compound  method  remark  result
GaPO₄ (10-10) on a trigonal SiO₂ (10-10) substrate, lattice match 3  r2SCAN+rVV10 with HSE06 band edges  -  valence offset (film less substrate) -1.06 eV
ThNiSn (110) on a SnTe (110) substrate  r2SCAN+rVV10 with HSE06 band edges  -  valence offset (film less substrate) -0.455 eV; conduction offset (film less substrate) -0.477 eV
F-43m GaN(110) on F-43m CdTe(110)  r2SCAN+rVV10 with HSE06 band edges  -  valence offset (film less substrate) -1.07 eV; conduction offset (film less substrate) 0.646 eV
P-3m1 BaMg2Sb2(0001) on Fd-3m Ge(111)  r2SCAN+rVV10 with HSE06 band edges  -  valence offset (film less substrate) -0.177 eV; conduction offset (film less substrate) 0.318 eV
AgAlTe₂ (101) on a GeSe (001) substrate  r2SCAN+rVV10 with HSE06 band edges  -  valence offset (film less substrate) -0.368 eV; conduction offset (film less substrate) 0.262 eV
F-43m AlSb(110) on F-43m InP(110)  r2SCAN+rVV10 with HSE06 band edges  -  valence offset (film less substrate) 0.736 eV; conduction offset (film less substrate) 0.908 eV
hexagonal CdS (10-10) on a CdCN₂ (01-12) substrate  r2SCAN+rVV10 with HSE06 band edges  -  valence offset (film less substrate) -0.265 eV; conduction offset (film less substrate) -1.67 eV
La₂O₂Se (01-11) on a BaSnO₃ (100) substrate  r2SCAN+rVV10 with HSE06 band edges  -  valence offset (film less substrate) 1.32 eV; conduction offset (film less substrate) 2.00 eV
BaHCl (101) on a BaCu₂O₂ (112) substrate  r2SCAN+rVV10 with HSE06 band edges  -  valence offset (film less substrate) -1.29 eV; conduction offset (film less substrate) 0.558 eV
Ba₃Nb₂O₈ (0001) on a 4H SiC (10-10) substrate, lattice match 3  r2SCAN+rVV10 with HSE06 band edges  -  valence offset (film less substrate) -3.01 eV; conduction offset (film less substrate) 0.0428 eV
SnWO₄ (110) on a Se (10-10) substrate  r2SCAN+rVV10 with HSE06 band edges  -  valence offset (film less substrate) -0.568 eV; conduction offset (film less substrate) -0.365 eV
Ag₂BaSnS₄ (001) on a cubic C (100) substrate  r2SCAN+rVV10 with HSE06 band edges  -  valence offset (film less substrate) 1.02 eV; conduction offset (film less substrate) -2.96 eV
Ag₂MoO₄ (110) on a CaF₂ (110) substrate  r2SCAN+rVV10 with HSE06 band edges  -  valence offset (film less substrate) 2.82 eV; conduction offset (film less substrate) -3.18 eV
ZnGa₂O₄ (110) on a cubic GeTe (110) substrate, lattice match 2  r2SCAN+rVV10 with HSE06 band edges  -  valence offset (film less substrate) -3.94 eV; conduction offset (film less substrate) 0.196 eV
KErS₂ (10-14) on a GaAs (110) substrate  r2SCAN+rVV10 with HSE06 band edges  4f levels left out  valence offset (film less substrate) -1.49 eV; conduction offset (film less substrate) 0.403 eV
AlF₃ (01-12) on a rhombohedral InSe (0001) substrate  r2SCAN+rVV10 with HSE06 band edges  -  valence offset (film less substrate) -7.84 eV; conduction offset (film less substrate) 1.78 eV
KNdS₂ (10-14) on a Si (110) substrate, lattice match 2  r2SCAN+rVV10 with HSE06 band edges  4f levels left out  valence offset (film less substrate) -1.89 eV; conduction offset (film less substrate) 0.0703 eV
ZnGa₂Te₄ (100) on a monoclinic Ga₂O₃ (100) substrate  r2SCAN+rVV10 with HSE06 band edges  -  valence offset (film less substrate) 2.10 eV; conduction offset (film less substrate) -0.529 eV
F-43m BN(110) on F-43m GaP(110)  r2SCAN+rVV10 with HSE06 band edges  -  valence offset (film less substrate) -1.63 eV; conduction offset (film less substrate) 1.95 eV
BAs (111)B on a BeS (111)A substrate, lattice match 4  r2SCAN+rVV10 with HSE06 band edges  -  valence offset (film less substrate) 2.02 eV; conduction offset (film less substrate) -0.308 eV
cubic GeTe (100) on a CaSO₄ (010) substrate, lattice match 2  r2SCAN+rVV10 with HSE06 band edges  -  valence offset (film less substrate) 4.14 eV; conduction offset (film less substrate) -3.80 eV
Al₅C₃N (0001) on a Ge (110) substrate, lattice match 3  r2SCAN+rVV10 with HSE06 band edges  -  valence offset (film less substrate) -0.836 eV; conduction offset (film less substrate) 0.794 eV
RaF₂ (111) on a Ge (111) substrate  r2SCAN+rVV10 with HSE06 band edges  -  valence offset (film less substrate) -4.89 eV; conduction offset (film less substrate) 2.24 eV
Ga₂Se₃ (010) on a GaAs (110) substrate  r2SCAN+rVV10 with HSE06 band edges  -  valence offset (film less substrate) -1.01 eV; conduction offset (film less substrate) -0.258 eV